Simulation summary

Formula, Symmetry, System, Theory, Result
Co1 Hf4 Si1, "I422, tetragonal", lattice fixed to that of Ta4CoSi, GAM, calculated band-gap energy 0.00 eV
Hf2 Mg1 Sn1, "P4/mmm, tetragonal", -, DFT-HSE06, D(E) averaged from about 0.2 eV below to about 0.2 eV above E_F 0.598 states/eV per atom; avg. Fermi velocity v_F 5.347 10⁵ m/s
CdZnSnO4, Imma, -, evGW0@PBEsol, calculated band-gap energy 1.85 eV
In6N2P2SbAs, P1, -, r2SCAN-L, D(E) averaged from about 0.4 eV below to about 0.4 eV above E_F 0.068 states/eV per atom